Computed values

r²SCAN+rVV10 predicts that a slab model of the tetragonal HfO$_2$ (001) surface (P42/nmc, free-standing, 6 cation layers) (Miller indices referred to a 3.6 × 3.6 × 5.2 Å cell, NH substituted for O, 1 per 25 Å² surface cell on each side) (remark: not checked against measurements; it may have no barrier to the lower form; sensitive to the arrangement of H; only metastable; the k-mesh can miss a band edge) has an E$_{vac}$ − E$_{VBM}$ averaged over both surfaces of 5.85 eV, a mean electron affinity of the two faces of 2.48 eV and a computed band gap E$_g$ (counting any surface states) of 3.4 eV.
one-shot HSE06 on r²SCAN+rVV10 orbitals and geometries predicts that an isolated slab with 5 metal-atom layers built from bulk ferroelectric Pca21 ZrO$_2$ in the (011) orientation (bare slab, polar direction along c) (remark: not checked against measurements; it may have no barrier to the lower form; only metastable; the k-mesh can miss a band edge) has an ionisation energy E$_I$ on the P+ side of 5.63 eV, an ionization energy (IE) at the face with negative polarization charge of 6.94 eV, an E$_{ea}$ (positively polarised face) of 1.48 eV, an EA (negative polar face) of 2.79 eV and a computed band gap E$_g$ (counting any surface states) of 4.2 eV.